PET-MAD-S 1.6 (machine-learned potential) run on Ca2Ga2In in Immm finished: formation enthalpy = -0.52 eV atom⁻¹